boron nitride (BN) (F-43m), complex formed by sulfur incorporated on the nitrogen sublattice and hydrogen at an interstitial site (S<sub>N</sub>–H<sub>i</sub>), charge +1, spin 1/2, about Cs symmetry, nucleus: N with 1 H at 1.03 Å and 3 B at 1.53 to 1.54 Å, 2.37 Å from the atom with the most spin
functional: hybrid DFT (HSE06)
remark: this charge is never the stable one
p-orbital spin population in the atom's PAW sphere: 0.129 electrons

Ti<sub>3</sub>AlC(001)–amorphous HfO<sub>2</sub>–Ti<sub>3</sub>AlC(001) junction, O atom (bonded to 4 Hf at 2.02 to 2.56 Å; 3.6 Å from the defect's centre; 3.3 Å into the amorphous HfO2 from the electrode's outer plane) at an O vacancy (3.8 Å into the amorphous HfO2 from the electrode's outer plane) in a stack
functional: r2SCAN ΔSCF
remark: atoms' shifts narrowly missed their lab check; one small model of the interface; the stack's own moments are left out; the shift's zero is unsure by a few tenths of an eV
O 1s binding energy shift with respect to the average in defect-free amorphous HfO<sub>2</sub> at 3–5.5 Å from the metal: -0.14 eV

amorphous Ga-Zn mixed oxide with a molar Ga-to-Zn ratio of 1:1, O atom (bonded to 2 Ga and 1 Zn; 3.84 Å from the defect) at interstitial H (charge -1; as H on metal; nearest metals Zn at 1.7 Å, Zn at 1.8 Å, Ga at 3.0 Å, Ga at 3.1 Å and Ga at 3.1 Å)
functional: DFT (r2SCAN)
remark: not checked against measurements; a learned potential made the glass; usually not the lowest form at this charge; without the cell's charged background, about 0.2 eV higher per unit of positive charge; with the core hole its sign may differ
initial-state ΔBE(O 1s) vs. the O mean in the defect-free film: -0.27 eV
initial-state O 1s core-level binding energy shift relative to the same atom in the defect-free structure: -0.13 eV

free-standing (100) film of body-centred-tetragonal ZnO, space group P42/mnm, 6 cation layers thick, indexed with a = 5.5 Å, b = 5.5 Å, c = 3.3 Å, (2×1) slab, each surface with 4 adsorbed H<sub>2</sub>O per 36 Å²
functional: r2SCAN+rVV10
remark: not checked against measurements; some molecules are loosely bound and turn easily; sensitive to the arrangement of H; the k-mesh can miss a band edge
mean IE of the two faces: 5.91 eV
electron affinity referenced to the mean vacuum level of the two surfaces: 4.38 eV
computed E<sub>gap</sub> (counting any surface states): 1.52 eV

interfacial Ir in the Cu(111)/N-TiN(111) coincidence interface (N-terminated TiN), areal solute density 1/0.66 nm⁻², commensurate 4:3 surface cells, θ = 30°, ε(TiN) = -2.4%, -2.4%
functional: DFT (r2SCAN)
remark: not checked against measurements; an idealized interface, with no sites tried inside the TiN
impurity segregation energy from substitutional solution in bulk copper, energetically most favourable site (negative if bound): 0.02 eV

MnP-type NiSi (101) twin boundary with P in place of Si, with 0.99 solute atoms per square nanometre
functional: LAK + Landauer transport
remark: the same calculation in r2SCAN missed its lab check on pure metals' clean boundaries; a lower structure may exist; may not be converged
added area-specific resistance vs. the undoped boundary: -0.030 fΩ m²
AR: 1.72 fΩ m²
mean electron reflectivity: 51.5 %
Landauer–Büttiker conductance per unit area: 0.2997 ×10¹⁵ S/m²

interstitial H near SiO<sub>2</sub> on polar Al<sub>0.25</sub>Ga<sub>0.75</sub>N faces, Al<sub>0.25</sub>Ga<sub>0.75</sub>N(0001) metal face/a-SiO<sub>2</sub> interface 1, 1.5 Å into the SiO<sub>2</sub>, coordinated to 1 N at q = +1, to 1 Al at q = -1
functional: TASK
remark: one site in one model; a metastable level in HSE06; the H stays a proton, with its electrons on the stack's own atoms; the same calculation in HSE06 missed its lab check
(0/-1) charge transition level above the VBM of Al<sub>0.25</sub>Ga<sub>0.75</sub>N: 0.78 eV

the reaction TiF4* + H* → TiF3* + HF* on Al-terminated Al3Ti(110) precovered with 17.1 H per nm², 1.4 nm² cell
functional: harmonic transition-state theory on r2SCAN+rVV10//rev-vdW-DF2
remark: the same calculation in rev-vdW-DF2 missed its lab check on clean surfaces' barriers; the layer rearranges into a higher form than its reference, and a lower one may exist; the search may have missed a lower arrangement of the layer; the barrier may be too low, as DFT didn't follow the whole path; a lower path may have been missed; a lower minimum lies just before the saddle; only an estimate, as no saddle converged; may be too fast, as any rise to the separated fragments isn't counted
base-10 logarithm of the per-site forward rate constant in s⁻¹ at 200 °C and unit coverages: -5.1
base-10 logarithm of the per-site forward rate constant in s⁻¹ at 300 °C and unit coverages: -2.0
base-10 logarithm of the per-site forward rate constant in s⁻¹ at 400 °C and unit coverages: 0.2